First-principles data

## SnGe<sub>4</sub>Si (space group P3m1), neutral Cu<sub>i</sub> center, 54-atom supercell, referenced to the pure elements
PBE results
remark: doubtful
formation enthalpy: 1.21 eV

## Ti<sub>2</sub>CN (space group P4/mmm)
PBE results
D(E) averaged from about 0.2 eV below to about 0.2 eV above E<sub>F</sub>: 0.309 states/eV per atom
mean carrier speed at the Fermi energy: 6.078 10⁵ m/s

## HfTaSe3Te (space group Pm)
optB86b-vdW results
D(E) averaged from about 0.4 eV below to about 0.4 eV above E<sub>F</sub>: 0.422 states/eV per atom

## trigonal Te (space group P3121), (0001) surface, 9.9 Å film
PBE results
specific surface energy: 0.32 J/m^2

## Ge<sub>2</sub>BiSb<sub>3</sub>Te<sub>8</sub> (space group Pm)
r²SCAN+rVV10 results
remark: doubtful: the gap is so narrow that the bands may be inverted
electron effective mass: 0.16 m_e

## TaCo<sub>2</sub>Al (space group P4/mmm)
PBEsol results
unit-cell edge length a: 2.777 Å
lattice parameter c: 6.467 Å
density ρ: 10.85 g/cc
average nearest-neighbor distance: 2.500 Å
minimum interatomic distance: 2.453 Å

## KH (space group Fm-3m), (001) surface, 16.8 Å film
PBEsol results
remark: doubtful: the cell, or its vacuum, may be too small for this result
electron affinity: 0.71 eV

## Sr<sub>2</sub>CaF<sub>6</sub> (space group P-3m1), (11-20) facet, thickness t = 5.9 Å
LDA results
average nearest-neighbor distance: 2.322 Å
geometric slab thickness excluding atomic radii: 3.966 Å
minimum interatomic distance: 2.219 Å